{"compound": "gaseous Fe(acac)3⁺", "system": "triplet, cation of: tris(acetylacetonato)iron", "method": "ωB97M-V//ωB97X-D3(BJ)", "remark": "the quintet is spin-contaminated, so the true gap may differ much; a ground state's spin is unsure", "ΔE_el(triplet → quintet) [eV]": -0.16}